## zinc-blende GaP, Ir substituting for Ga, net spin 0 μB at charge +2 and 1 μB at charge +1
HSE06 results
ε(2+/+) − Ev: 0.21 eV
Ec − ε(2+/+): 2.05 eV

## ferroelectric LiTaO3 (space group R3c), Rh on Li's site
r2SCAN with HSE06 band edges results
remark: less sure for a partly filled d or f shell; the host's gap is unsure
ε(4+/3+) − Ev: 1.19 eV
Ec − ε(4+/3+): 4.25 eV
ε(3+/2+) − Ev: 1.58 eV
Ec − ε(3+/2+): 3.86 eV
ε(2+/0) − Ev: 3.77 eV
Ec − ε(2+/0): 1.67 eV

## A-type La2O3, Al interstitial
r2SCAN with HSE06 band edges results
remark: r2SCAN misplaces the host's 4f levels; a lower state may be missing; a charge may not be stable; the host's gap may be too narrow; the carriers probably lie mostly on the host's atoms
ε(+/0) − Ev: 4.69 eV
Ec − ε(+/0): 0.59 eV
ε(0/-) − Ev: 4.82 eV
Ec − ε(0/-): 0.47 eV

## ordered In0.25Al0.75As (space group P-43m, cubic), K substituting for Al, an ordered alloy
DD-RSH-CAM results
ε(+/0) − Ev: 0.38 eV
Ec − ε(+/0): 1.88 eV
ε(0/-) − Ev: 0.81 eV
Ec − ε(0/-): 1.44 eV
ε(-/2-) − Ev: 1.14 eV
Ec − ε(-/2-): 1.12 eV

## zinc-blende GaAs (space group F-43m), interstitial C, net spin 1 μB at charge +1 and 2 μB at charge 0, in a metastable form at charge +1
DD-r2SCAN results
remark: the spin is unsure
ε(+/0) − Ev: 0.18 eV
Ec − ε(+/0): 1.16 eV

## cubic Sc2O3 (space group Ia-3, cubic), F substituting for O paired with F substituting for O, in its lowest form at each charge
r²SCAN results
remark: one charge would lose its carrier to a band; not checked against measurements
ε(0/-) − Ev: 4.49 eV
pressure coefficient of ε(0/-1) − EV: 15 meV/GPa
pressure coefficient of the energy separation from the (0/-1) level up to the CBM: -6 meV/GPa

## ordered Mg0.75Cd0.25Te (space group P-43m, cubic), Ge substituting for Te, an ordered alloy
r2SCAN+rVV10 with HSE06 band edges results
remark: spin-orbit coupling matters here, and is left out; the host's gap may be too narrow
ε(0/-) − Ev: 1.47 eV
Ec − ε(0/-): 1.28 eV
ε(-/2-) − Ev: 2.25 eV
Ec − ε(-/2-): 0.51 eV

## excess Fe atom dissolved in fluorosilicate glass (SiOF) at 7% F, mean over cells' lowest sites
r2SCAN+rVV10 on r2SCAN geometries results
remark: not checked against measurements; the glass is a bond-switching model
ε(2+/+) − Ev: 2.46 eV
ε(+/0) − Ev: 3.84 eV
ε(0/-) − Ev: 5.24 eV

## O interstitial in low-density amorphous InGaZnO4 (5.53 g/cm³), at a site where it rests at charge 0 as a peroxide ion, with O bonded to Ga at 1.87 Å, Zn at 1.95 Å, and O bonded to Zn at 1.96 Å, Zn at 2.19 Å
HSE06 results
remark: a learned potential made the glass; not checked against measurements, and a related check on crystals missed; one site in one model; includes a lasting rearrangement of the glass
ε(0/2-) − Ev: 1.04 eV

## wurtzite GaN (space group P63mc, hexagonal), As substituting for N paired with a native N interstitial, net spin 1 μB at charge +2 and 0 μB at charge +1
DD-r2SCAN results
remark: it has rearranged away from the named sites; one charge is never the lowest (negative U); the pair isn't bound at some charges
ε(2+/+) − Ev: 1.36 eV
Ec − ε(2+/+): 2.33 eV

## added nickel atom in amorphous silicon oxycarbide with 9% C and no H, mean over cells' lowest sites
r2SCAN+rVV10 on r2SCAN geometries results
remark: not checked against measurements; the glass is a bond-switching model
ε(2+/+) − Ev: 0.99 eV
ε(+/0) − Ev: 2.32 eV
ε(0/-) − Ev: 3.61 eV

## ordered Hf0.5Zr0.5O2 (space group P-1, triclinic), K substituting for Hf, an ordered alloy
DD-RSH-CAM results
ε(-/3-) − Ev: 2.40 eV
Ec − ε(-/3-): 4.12 eV

## 4H-SiC (space group P63mc), As on Si's site next to Mg on Si's site, in its lowest form at each charge
r²SCAN results
remark: not checked against measurements
ε(0/-) − Ev: 0.58 eV
pressure coefficient of ε(0/-1) − EV: 1 meV/GPa
pressure coefficient of the energy separation from the (0/-1) level up to the CBM: 1 meV/GPa

## cubic CaF2, La substituting for Ca, net spin 0 μB at charge -1 and 1 μB at charge -2
r²SCAN results
remark: one charge would lose its carrier to a band; this method missed its lab check
ε(-/2-) − Ev: 8.21 eV
Ec − ε(-/2-): -0.18 eV

## sinoite (Si2N2O), P substituting for Si paired with P substituting for Si, in its lowest form at each charge
HSE06 results
remark: the pair may not be bound; not checked against measurements
ε(2+/0) − Ev: 3.29 eV
pressure coefficient of ε(+2/0) − EV: 42 meV/GPa
pressure coefficient of the energy separation from the (+2/0) level up to the CBM: 16 meV/GPa

## ordered Ga0.5Al0.5Sb (space group P-4m2, tetragonal), Li interstitial, an ordered alloy
DD-RSH-CAM + a hydrogenic model with r2SCAN's band mass results
remark: a lower state may be missing; spin-orbit coupling matters here, and is left out; this method missed its lab check
ε(+/0) − Ev: 1.15 eV
Ec − ε(+/0): 0.01 eV

## zinc-blende ZnS (space group F-43m, cubic), Cr substituting for Zn, net spin 3 μB at charge +1 and 4 μB at charge 0
r²SCAN results
remark: this method missed its lab check
ε(+/0) − Ev: 0.78 eV
Ec − ε(+/0): 1.93 eV
lab value: ZnS (phase not stated): defect level above the valence band 1 eV (for Cr, donor (0/+), substitutional on cation site), defect level above the valence band 1.74 eV (for Cr, donor (0/+), substitutional on cation site)

## monoclinic HfO2 (space group P21/c, monoclinic), Sn substituting for Hf paired with a H interstitial, net spin 0 μB at charge -1 and 1 μB at charge -2, in a metastable form at charge -1
r²SCAN results
remark: one charge is never the lowest (negative U); the pair isn't bound at some charges; this method missed its lab check
ε(-/2-) − Ev: 4.15 eV
Ec − ε(-/2-): 0.44 eV

## α-quartz SiO2, B interstitial, net spin 1 μB at charge +2 and 0 μB at charge +1, in a metastable form at charge +2
DD-r2SCAN results
remark: one charge is never the lowest (negative U)
ε(2+/+) − Ev: 2.88 eV
Ec − ε(2+/+): 7.70 eV

## single P-for-S substitution in a freestanding 2H-MoS2 monolayer strained in plane to εxx = εyy = +4%
dielectric-dependent range-separated hybrid r2SCAN results
remark: such values missed their lab check
ε(0/-) − Ev: 0.83 eV
Ec − ε(0/-): 0.92 eV
position of the 0/-1 defect transition level relative to E_vac: -5.53 eV

## MgZn3Se4 (space group P-43m), Sb on Zn's site, an ordered alloy
DD-RSH-CAM results
ε(0/-) − Ev: 2.94 eV
Ec − ε(0/-): 0.43 eV

## extra W atom in ordinary-density amorphous SiO2 built by bond switching, mean over cells' lowest sites
PBEsol on r2SCAN geometries results
remark: not checked against measurements; the glass is a bond-switching model
ε(3+/2+) − Ev: 0.60 eV

## galena (PbS) (space group Fm-3m), interstitial Cr
r2SCAN+rVV10 with HSE06 band edges results
remark: a lower state may be missing; spin-orbit coupling matters here, and is left out; less sure for a partly filled d or f shell; this method missed its lab check
ε(2+/+) − Ev: 0.33 eV
Ec − ε(2+/+): 0.48 eV

## tetragonal SrTiO3 (space group I4/mcm), Tc on Ti's site, net spin 3 μB at charge 0 and 2 μB at charge -1
HSE06 results
remark: depends on the cell's size; may include a distortion of the host itself
ε(0/-) − Ev: 3.27 eV
Ec − ε(0/-): 0.08 eV